Simulation summary

We ran PBE+D3(BJ) on cubic CsO4Cl (remark: doubtful) and found that its hole effective mass mh* harmonically averaged over directions is 4.203 m0.